Compound	Space group	System	Functional	Remark	Result
alpha-quartz GeO2	P3121	(H_i–H_i) defect complex, charge +1, spin 1/2, about C1 symmetry, nucleus: O with 2 Ge at 1.75 to 1.79 Å, 1.79 Å from the atom with the most spin	r2SCAN on HSE06 geometries	this charge is never the stable one; in a test radical the isotropic part was over 25% off the all-electron value	¹⁷O A_iso -68.1 MHz; anisotropic ¹⁷O hyperfine coupling constant b (A∥ = a + 2b) -33.0 MHz
amorphous indium gallium zinc oxide with an atomic ratio of In:Ga:Zn = 2:3:1	-	O atom (neighbours Ga at 1.89 Å (which has 5 O), In at 2.12 Å (5 O), In at 2.34 Å (6 O), In at 2.42 Å (4 O); 2.52 Å from the defect) at an O vacancy (charge 0; the missing O was bonded to 2 In, 1 Ga and 1 Zn; nearest metals In at 1.9 Å, Ga at 2.2 Å, Zn at 2.4 Å, In at 2.8 Å and Ga at 3.5 Å)	r²SCAN	not checked against measurements; a learned potential made the glass; with the core hole its sign may differ	initial-state ΔBE(O 1s) vs. the O mean in the defect-free film 0.47 eV; O 1s binding energy shift in the initial-state approximation, relative to the same atom without the defect 0.58 eV
h-BN	P63/mmc	H_i center, N↑ − N↓ equivalent to 1 μB at q = 0 and 0 μB at q = -1	HISS	one charge is never the lowest (negative U); such values missed their lab check	reorganisation energy λ for q = 0, starting at the q = -1 equilibrium geometry 0.99 eV; electron–phonon coupling strength (Huang–Rhys factor) in charge state 0, from the geometry of charge state -1 17; 1D effective phonon energy ħΩ, charge 0, 0/-1 CCD 53 meV; reorganisation energy λ for q = -1, starting at the q = 0 equilibrium geometry 1.38 eV; electron–phonon coupling strength (Huang–Rhys factor) in charge state -1, from the geometry of charge state 0 19; 1D effective phonon energy ħΩ, charge -1, 0/-1 CCD 70 meV
the reaction cyclo[C(CH2)CCCHCH(O)]* → cyclo[C(CH)CCCHCH(O)]* + H* on Ir(100)	-	-	harmonic transition-state theory on rev-vdW-DF2	this method missed its lab check on barriers	log10 of the forward rate constant in s⁻¹ at 200 °C 5.1; log10 of the forward rate constant in s⁻¹ at 300 °C 6.6; log10 of the forward rate constant in s⁻¹ at 400 °C 7.6; log₁₀(k_−1/s⁻¹), reverse step, per site with θ = 1 for each reacting adsorbate, T = 300 °C 7.7